Calculated properties

| Compound | Case | Functional | Remark | Result |
|---|---|---|---|---|
| reaction AlCpI2* → AlI2* + (Cp)* on Al/Cu-terminated η2-CuAl(001) (axes b < c < a) | - | optB88-vdW//rev-vdW-DF2 | the same calculation in rev-vdW-DF2 missed its lab check; an adsorbate's ring lies on the surface, and has nearly left its metal | reaction barrier measured from the adsorbed reactant 1.06 eV |
| amorphous InGaZnO_x (In/Ga/Zn molar ratio 5/1/3) | O atom (bonded to 2 In and 2 Zn; 3.44 Å from the defect) at an O vacancy holding two H (charge 0; as two H on metals; the missing O was bonded to 2 In and 2 Zn; nearest metals In at 2.1 Å, Zn at 2.3 Å, In at 2.4 Å, Zn at 2.6 Å and Zn at 3.7 Å) | r2SCAN meta-GGA | such values missed their lab check; a learned potential made the glass | ¹⁷O C_Q -1.22 MHz; asymmetry parameter η of the electric field gradient tensor 0.07 |
| O_i near the a-Al₂O₃/bixbyite In₂O₃(001) interface | 2.7 Å into the amorphous Al2O3 from interface 2, bonded to 1 Al + 1 In + 1 O at charge +2, bonded to 3 Al at charge -2 | HSE06 hybrid DFT | one site in one model; not converged with the cell's size; its depth differs with its charge; this method missed its lab check | EV-referenced ε(+2/0) of bixbyite In₂O₃ 1.29 eV; transition level below conduction band of bixbyite In2O3 (+2/0) 1.31 eV; +2/0 trap level above the valence band edge of amorphous Al₂O₃ 0.94 eV; thermodynamic transition level (+2/0), energy below the conduction band minimum of amorphous Al₂O₃ 4.50 eV |
| beta-Ga₂O₃ | Co atom occupying a Ga lattice site, Ga sublattice position coordinated by 6 O atoms, mean separation 2.00 Å, total spin magnetization 1 μB (charge state +1), 0 μB (charge state 0) | r2SCAN meta-GGA | the spin is unsure; a lower electronic state was found; such values missed their lab check | reorganization energy in charge state +1, from the optimized geometry of charge state 0 0.61 eV; Huang–Rhys S of the final charge state +1 after a vertical transition at the geometry of charge state 0 10; effective harmonic phonon energy of the q = +1 potential energy curve in the +1/0 configuration coordinate diagram 50 meV; reorganization energy in charge state 0, from the optimized geometry of charge state +1 0.64 eV; Huang–Rhys S of the final charge state 0 after a vertical transition at the geometry of charge state +1 10; effective harmonic phonon energy of the q = 0 potential energy curve in the +1/0 configuration coordinate diagram 51 meV |
| Al-on-Zr substitutional defect near the amorphous ZrO₂/amorphous Al₂O₃ heterointerface | layer: amorphous ZrO₂, distance from interface 1: 1.3 Å, bonded atoms: 7 O | HSE06 hybrid DFT | one site in one model | total spin moment in charge state -1 0.00 μ_B; nearest-neighbor distance of the Al atom, to O, charge state -1 1.745 Å; q_IAO(Al), charge state -1 1.30 e |
| an extra Nb atom in amorphous Ru50Zr50 | relaxed from the largest voids, mean over sites | r2SCAN meta-GGA | not checked against measurements; a learned potential made the glass; some hops end in hardly any well | E_sol at the saddle point of the easiest hop, referenced to bulk Nb 1.89 eV |
| 2H-MoTe₂ (space group P63/mmc) with N replacing 1.56% of the Te atoms (4.1×10²⁰ cm⁻³) | bulk layered host at its undoped r2SCAN+rVV10 lattice constants, regularly spaced neutral dopants, without spin-orbit effects | r2SCAN on r2SCAN+rVV10 geometries | not checked against measurements; its carriers are neither clearly free nor bound | doping-induced shift of the lowest level of the split conduction band edge (minority spin) 0.048 eV; spectral weight w of the lowest-lying sublevel of the minority-spin conduction-band edge 77 %; doping-induced shift of the second-lowest level of the split conduction band edge (minority spin) 0.127 eV; spectral weight of the second-lowest CBM-derived level (minority spin) 10 % |
| H-terminated Ge(111) (one H per top Ge atom) with 2.4 H per nm² replaced by Cl | reaction H(surface) + HCl(g) → Cl(surface) + H2(g), 1.25 nm² slab cell | RPBE//r2SCAN+rVV10 | r2SCAN+rVV10 missed its lab check on metals | mean energy change of the reaction on going from zero to this coverage -0.55 eV; avg. reaction energy, initial coverage 0.8 nm⁻², final coverage as stated -0.54 eV |
| non-crystalline In-Zn oxide of metal composition In:Zn = 1:3 | Zn atom (bonded to 5 O at 2.01 to 2.30 Å), sample 6, generated by quenching, no defect introduced | r2SCAN with semicore states | such values missed their lab check; a learned potential made the glass | ⁶⁷Zn NQCC (C_Q) -14.7 MHz |
| diffusion of the interstitial H along the coincidence interface of RuAl(110) with Si-terminated 3C-SiC(111) | surface cell ratio 13:20, misorientation 16.1°, ε1 = 0.8% and ε2 = -1.3% in SiC | r2SCAN meta-GGA | this method missed its lab check; an idealized interface | segregation energy of the defect from the RuAl lattice interior (negative = trapped at the boundary) -0.71 eV |
| a rearranged form of bare C54-TiSi2(001), after adsorbing 0.6 O per nm² | 1.57 nm² cell | r2SCAN+rVV10 | a rebuilt layer, which a real surface needn't reach; from a provisional projection | O–Si ICOHP averaged over added O coordinated to 1 Si and 2 Ti -6.94 eV; mean O–Si ICOBI bond order of added O atoms bonded to 1 Si and 2 Ti 0.64; mean O–Ti bond ICOHP for added O coordinated by 1 Si and 2 Ti atoms -3.41 eV; mean ICOBI bond order per O–Ti bond for added O bonded to 1 Si and 2 Ti 0.49 |
| W-site Co next to a Se-site O in an unsupported 2H-WSe₂ monolayer | - | HSE06 hybrid DFT | - | q at EF = E_VBM + Eg/2 0.00 e; most positive stable charge state 1 e; lowest thermodynamically stable charge state -1 e |